Computed values

Q: What does EAM (force field) give for Zr4Cu3 in I4/mmm?
A: The elastic constant C44 is 58.59 GPa, the Poisson's ratio (Hill average) is 0.343, the longitudinal speed of sound in a polycrystal is 4.606 km/s, the transverse speed of sound in a polycrystal is 2.253 km/s and the elastic Debye temperature is 291.1 K.

Task: estimate the DFT (PBEsol) result for Nb4Mn4Ni4Tl3Ga in P-43m (remark: not the ground state).
Answer: elastic constant C44 75.51 GPa, largest spin moment on one atom 1.747 μB and Poisson's ratio (Hill average) 0.325

Q: What does SevenNet-0+D3(BJ) (machine-learned potential) give for Y4HfSi3O14 in R-3m?
A: The elastic constant C44 is 121.5 GPa, the Poisson's ratio (Hill average) is 0.299, the longitudinal speed of sound in a polycrystal is 7.788 km/s, the transverse speed of sound in a polycrystal is 4.168 km/s and the elastic Debye temperature is 625.1 K.

Q: What does SevenNet-l3i5 (machine-learned potential) give for magnesium boron nitride in P4/mmm?
A: The elastic constant C44 is 31.79 GPa, the Poisson's ratio (Hill average) is 0.301, the longitudinal speed of sound in a polycrystal is 8.036 km/s, the transverse speed of sound in a polycrystal is 4.286 km/s and the elastic Debye temperature is 642.9 K.